Simulation summary

crystal & space group & functional & result \\
\hline
Li2FeO3 & C2/c & r2SCAN+U & density 3.81 g/cm³ \\
K2NiFeO4 & I-4 & r2SCAN & density 3.51 g/cm³; cohesive energy 4.34 eV/atom \\